Crystal  Functional  R_Ir–F (reacting bond in reactant 1) [Å]  First-reactant Mayer bond order for the Ir–F bond that undergoes reaction  Hirshfeld charge of Ir in the first reactant [e]  Second reactant's reacting H–P bond length [Å]  Mayer bond order in reactant 2 of the H–P bond involved in the reaction
protolytic elimination of HF from IrF$_6$ + PH$_3$ to form Ir(PH$_2$)F$_5$ in the gas phase  ωB97X-D3(BJ)  1.83  0.96  0.87  1.42  0.98